Crystal & Symmetry & Method & Remark & Volume per atom [A^3/atom] \\
\hline
tungsten vanadium sulfide WVS4 & Pmma & r2SCAN+D3(BJ) & - & 17.5 \\
HfPdCuSi2 & I-4m2 & DFT (PBEsol) & - & 14.6 \\
Ta$_{2}$PdAl$_{3}$ & P6$_{3}$/mmc & PET-OMAD-S (machine-learned potential) & - & 15.3 \\
ordered CdS$_{0.6}$Se$_{0.2}$Te$_{0.2}$ & Imm2 & MACE-MPA-0+D3(BJ) (machine-learned potential) & - & 27.7 \\
Ti$_{3}$MoCu$_{2}$ & P4/mmm & DFT (PBEsol) & - & 14.5 \\
SrMg$_{2}$In$_{6}$ & Immm & MACE-MPA-0 (machine-learned potential) & - & 28.4 \\
Nb5V3Pd & Imm2 & BEEF-vdW & - & 16.4 \\
MgCd2ZnS3Te & Pm & DFT (PBEsol) & - & 24.8 \\
LaTeCl & P4/nmm & DFT (r2SCAN) & - & 28.8 \\
ordered Ba$_{0.75}$Sr$_{0.25}$O & Amm2 & DFT (PBEsol) & doubtful: two programs disagree under PBEsol & 25.3 \\
BaAu$_{3}$Tl$_{3}$ & Pmmn & SevenNet-l3i5 (machine-learned potential) & - & 28.2 \\
Sn2Se3Te & Pmn21 & HSE06+D3(BJ) & - & 25.9 \\